Calculated properties

At the optB88-vdW level, V_Se^{0} (site 2 of 5) in ordered HfS0.75Se1.25 in Pm (24-atom cell) (remark: doubtful: the moment doesn't fit the electron count, so bands are partly filled on this k-mesh) shows a calculated widest gap near the Fermi level of 0.318 eV and a calculated gap between filled and empty levels of 0.000 eV.

At the SevenNet-0 (machine-learned potential) level, Al_Mg in MgRhCo2C in Pmmm (1 in 6) shows a substitution energy of -0.54 eV.

According to HSE06, SrPtIn in P-62m has a density of states within about 0.2 eV of the Fermi level of 0.448 states/eV per atom.

According to r²SCAN, V_Ga^{0} (5-fold site) in Ca2Cu4ZnGa3 in P-4m2 (30-atom cell, from the pure elements) has a formation energy of 1.64 eV.

At the MACE-MPA-0 (machine-learned potential) level, TiAl3Co2Cu4 in Amm2 shows a bulk modulus of 150 GPa.

According to HSE06+D3, 1T-calcium iodide has a calculated smallest direct gap of 5.199 eV and a hole mass (harmonic mean over directions) of 0.871 m_e.

At the MACE-MPA-0 (machine-learned potential) level, v_Mg^{0} in MgV2Pd9 in P4/mmm (48-atom cell, from the pure elements) shows a formation energy of 2.92 eV.

At the SevenNet-0 (machine-learned potential) level, Cs2K2ZnBi2 in R-3m shows a formation energy of -0.33 eV/atom.

According to GGA-PBEsol, V5Al3 in I4/mmm (remark: without LO-TO splitting) has a highest zone-center phonon of 424 cm-1.

At the rSCAN level, Fe_Pb in β-lead dioxide (1 in 8) (remark: doubtful: the moment doesn't fit the electron count, so bands are partly filled on this k-mesh) shows a net spin moment of the cell of 2.741 μB and a largest spin moment on one atom of 2.560 μB.

At the GGA-PBEsol level, the (10-11) surface plane of Pt2Sn3 in R-3c (5.6 Å film) shows a density of states within about 0.2 eV of the Fermi level of 0.452 states/eV per atom.

At the GGA-PBEsol level, NbCu2Ga in P4/mmm shows a calculated band gap of 0.00 eV.

According to r2SCAN+SOC, In_Ga^{0} in ordered In0.5Ga0.5As in P-4m2 (32-atom cell, from the pure elements) has a formation energy of 0.12 eV.

At the HSE06 level, Rh_Nb (8-fold site) in Mn5Si3-type pentaniobium trisilicide (1 in 20) shows a substitution energy of 0.36 eV.

At the HSE12s level, ordered In0.6Al0.4P in C2/m shows a density of states within about 0.4 eV of the Fermi level of 0.347 states/eV per atom.

According to RPA@PBEsol, V2Co5Ni in I4/mmm (remark: doubtful: it includes the strain energy of another functional's geometry) has an energy of mixing from VCo3 and VNi3 in the Pm-3m structure of -19.98 meV/atom.

At the r2SCAN+SOC level, the (010) surface plane of TiTaMo4 in Cmmm (19.1 Å film) (remark: doubtful: it includes the strain energy of another functional's geometry) shows a surface energy of 4.05 J/m2.

At the vdW-DF level, Sn_W in barium tungstate in C2/c (1 in 4) (remark: doubtful: it includes the strain energy of another functional's geometry) shows a substitution energy of 9.36 eV.

According to GGA-PBEsol, Ga2SiSe in I-42d (remark: without LO-TO splitting) has a highest zone-center phonon of 402 cm-1.

At the GGA-PBEsol level, Ag_Zn in ordered Mg0.4Cd0.4Zn0.2S in Cm (1 in 5) shows a net spin moment of the cell of 0.963 μB and a largest spin moment on one atom of 0.195 μB.

At the HSE06+D3 level, a free-standing 2D crystal of aluminum thiophosphate in C2/m (2 layers) shows a calculated smallest direct gap of 3.368 eV.

At the optPBE-vdW level, Mn6Al2GaB6 in C2/m (remark: doubtful: it includes the strain energy of another functional's geometry) shows a formation energy of -0.38 eV/atom.

According to PET-OMat-S (machine-learned potential), Zr3N2 in Immm has a volume of 14.7 Å³/atom.

According to HSE06, the (100) surface of VPdAu in I4mm (11.0 Å film) has a work function of 4.44 eV.

According to GGA-PBEsol, VCoAs in Pnma has a calculated band gap of 0.00 eV.

At the GGA-PBEsol level, ScTe in P4/nmm shows a density of states within about 0.2 eV of the Fermi level of 0.625 states/eV per atom and a mean Fermi velocity of 4.059 10⁵ m/s.

According to GGA-PBEsol, Co3NiCu10 in C2 has a density of states within about 0.4 eV of the Fermi level of 0.883 states/eV per atom, a spin polarisation near the Fermi level of -57.52 %, a largest spin moment on one atom of 1.472 μB and an energy of mixing from Co2Cu5 and Ni2Cu5 in the Immm structure of 7.189 meV/atom.

According to HISS, PtNi2Cu3 in P3m1 has a magnetic moment of 0.37 μB/atom.

According to GGA-PBEsol, the (100) surface plane of BaAg2AlSe4 in I222 (10.4 Å film) (remark: doubtful: a label or description may not fit the structure that was computed) has a density of states within about 0.2 eV of the Fermi level of 0.418 states/eV per atom.

According to HSE06@PBE, YInGa2Al2N6 in C2 has a calculated band gap of 2.65 eV.

At the GGA-PBEsol level, TiF2 in Fm-3m shows a largest spin moment on one atom of 1.685 μB.

At the PET-OMAD-S (machine-learned potential) level, ordered AgAl0.75Ga0.25Se2 in P1 shows a volume of 24.2 Å³/atom.